Formula, Space group, System, Functional, Lowest q = 0 optical phonon frequency ν_opt (minus sign if imaginary) [cm^-1]
MnCdSSe, Cm, -, SevenNet-0 (machine-learned potential), 33.94
PbCa2BaO, P4/mmm, +1% biaxial strain parallel to (100), DFT (PBE), 38.25
CuCaSi, P-62m, -, SevenNet-0 (machine-learned potential), 82.54
TaBa2ScO6, Pmm2, -, MACE-MPA-0 (machine-learned potential), -91.79